DFT results

According to r²SCAN, NiPt6Ag in P4/mmm has a Ni 3d electron count per atom (filled states) of 8.7, a mean energy of the filled nickel 3d states measured from the Fermi level of -2.08 eV, a Pt 5d electron count per atom (filled states) of 9.0, a mean energy of the filled platinum 5d states measured from the Fermi level of -3.33 eV, an Ag 4d electron count per atom (filled states) of 9.8 and a mean energy of the filled silver 4d states measured from the Fermi level of -4.48 eV. At the r²SCAN level, SnPd6Sb2 in P-62m shows a Pd 4d electron count per atom (filled states) of 9.4, a mean energy of the filled palladium 4d states measured from the Fermi level of -3.34 eV, a Sn 5s electron count per atom (filled states) of 1.4, a mean energy of the filled tin 5s states measured from the Fermi level of -8.39 eV, a Sn 5p electron count per atom (filled states) of 2.6 and a mean energy of the filled tin 5p states measured from the Fermi level of -4.20 eV. According to r²SCAN+rVV10, Sc2BiRb3Se6 in C2/m has a Rb 4p electron count per atom (filled states) of 6.0, a DOS-weighted average of E − E_VBM over occupied Rb 4p states of -10.80 eV, a Bi 6s electron count per atom (filled states) of 2.0, a DOS-weighted average of E − E_VBM over occupied Bi 6s states of -9.81 eV, a Bi 6p electron count per atom (filled states) of 2.2 and a Sc 3d electron count per atom (filled states) of 1.6. At the r²SCAN level, TiCoKSe3 in P2_1/m shows a Se 4p electron count per atom (filled states) of 4.8 and a DOS-weighted average of E − E_VBM over occupied Se 4p states of -3.29 eV. At the r²SCAN level, Ru6V7B8 in P6/m shows a V 3d electron count per atom (filled states) of 3.8, a mean energy of the filled vanadium 3d states measured from the Fermi level of -2.79 eV, a Ru 4d electron count per atom (filled states) of 7.2, a mean energy of the filled ruthenium 4d states measured from the Fermi level of -3.43 eV, a B 2p electron count per atom (filled states) of 2.6 and a mean energy of the filled boron 2p states measured from the Fermi level of -5.04 eV. At the r²SCAN level, Y2CuZn4Al3 in P-4m2 shows an Al 3p electron count per atom (filled states) of 3.0 and a mean energy of the filled aluminum 3p states measured from the Fermi level of -2.76 eV. According to r²SCAN, Al6PtLa2Ge4 in R-3m has an Al 3p electron count per atom (filled states) of 1.9, a mean energy of the filled aluminum 3p states measured from the Fermi level of -4.36 eV, a Ge 4s electron count per atom (filled states) of 1.3, a mean energy of the filled germanium 4s states measured from the Fermi level of -9.06 eV, a Ge 4p electron count per atom (filled states) of 3.1 and a mean energy of the filled germanium 4p states measured from the Fermi level of -3.13 eV. According to r²SCAN, KLi2AsO4 in I-42m has a K 3p electron count per atom (filled states) of 5.9, a DOS-weighted average of E − E_VBM over occupied K 3p states of -10.44 eV, an As 4s electron count per atom (filled states) of 0.5, a DOS-weighted average of E − E_VBM over occupied As 4s states of -7.27 eV, an As 4p electron count per atom (filled states) of 1.2 and a DOS-weighted average of E − E_VBM over occupied As 4p states of -3.82 eV. At the r²SCAN level, HfOs in Pm-3m shows a Hf 5d electron count per atom (filled states) of 3.0, a mean energy of the filled hafnium 5d states measured from the Fermi level of -3.33 eV, an Os 5d electron count per atom (filled states) of 7.0 and a mean energy of the filled osmium 5d states measured from the Fermi level of -3.02 eV. According to r²SCAN, Pd5ScSe in P4/mmm has a Sc 3d electron count per atom (filled states) of 1.6, a mean energy of the filled scandium 3d states measured from the Fermi level of -3.02 eV, a Pd 4d electron count per atom (filled states) of 9.3, a mean energy of the filled palladium 4d states measured from the Fermi level of -3.16 eV, a Se 4p electron count per atom (filled states) of 4.3 and a mean energy of the filled selenium 4p states measured from the Fermi level of -5.47 eV. At the r²SCAN level, ScTa5Ru6 in Cmmm shows a Sc 3d electron count per atom (filled states) of 1.8, a mean energy of the filled scandium 3d states measured from the Fermi level of -3.23 eV, a Ta 5d electron count per atom (filled states) of 3.8, a mean energy of the filled tantalum 5d states measured from the Fermi level of -3.71 eV, a Ru 4d electron count per atom (filled states) of 7.3 and a mean energy of the filled ruthenium 4d states measured from the Fermi level of -3.60 eV. At the r²SCAN level, IrNiNb in P6_3/mmc shows a Nb 4d electron count per atom (filled states) of 4.3, a mean energy of the filled niobium 4d states measured from the Fermi level of -3.83 eV, a Ni 3d electron count per atom (filled states) of 8.8, a mean energy of the filled nickel 3d states measured from the Fermi level of -2.84 eV, an Ir 5d electron count per atom (filled states) of 7.9 and a mean energy of the filled iridium 5d states measured from the Fermi level of -3.92 eV. At the r²SCAN level, SnNi2Gd2 in Cmmm shows a Sn 5s electron count per atom (filled states) of 1.4, a mean energy of the filled tin 5s states measured from the Fermi level of -7.62 eV, a Sn 5p electron count per atom (filled states) of 2.9 and a mean energy of the filled tin 5p states measured from the Fermi level of -2.46 eV. According to r²SCAN, PdNi3Sr2Ge4 in P-4m2 has a Ni 3d electron count per atom (filled states) of 8.9, a mean energy of the filled nickel 3d states measured from the Fermi level of -1.86 eV, a Pd 4d electron count per atom (filled states) of 9.3, a mean energy of the filled palladium 4d states measured from the Fermi level of -3.72 eV, a Ge 4s electron count per atom (filled states) of 1.6 and a mean energy of the filled germanium 4s states measured from the Fermi level of -8.72 eV. At the r²SCAN level, Ac3TaO7 in Cmcm shows an O 2p electron count per atom (filled states) of 4.8 and a DOS-weighted average of E − E_VBM over occupied O 2p states of -1.68 eV. At the r²SCAN level, IrRuScSi2 in I-4m2 shows a Sc 3d electron count per atom (filled states) of 1.7, a mean energy of the filled scandium 3d states measured from the Fermi level of -2.25 eV, a Ru 4d electron count per atom (filled states) of 7.6, a mean energy of the filled ruthenium 4d states measured from the Fermi level of -2.75 eV, an Ir 5d electron count per atom (filled states) of 8.1 and a mean energy of the filled iridium 5d states measured from the Fermi level of -3.66 eV.